First-principles data

| Compound | Case | Method | Shortest intermolecular Al···C distance [Å] |
|---|---|---|---|
| solid Al2Cu2(OiPr)10 | molecular crystal, P21/c, Z = 2 (primitive cell), ordered model of the disordered structure | rev-vdW-DF2 | 4.35 |